DFT results

When RbHS (Cmcm) is calculated with PBEsol, the lowest optical-branch frequency at the BZ center (negative for an imaginary mode) is 47.51 cm-1, the orientationally averaged electronic relative permittivity ε_r,∞ is 2.991 and the n_∞ (orientational average) is 1.730.